Calculated properties

1. SnGe2Te6 [C2/c]: GLLB-SC harmonic mean of the directional hole effective masses 0.360 m_e
2. SrCu$_2$Se$_2$ (strontium copper selenide) [#139]: r²SCAN (remark: doubtful) harmonic mean of the directional hole effective masses 1.436 m_e
3. NaHgInBr6 [P312]: r²SCAN (remark: doubtful) harmonic mean of the directional hole effective masses 1.446 m_e
4. ordered SrSe$_{0.8}$Te$_{0.2}$ [#87]: r2SCAN+rVV10 harmonic mean of the directional hole effective masses 0.446 m_e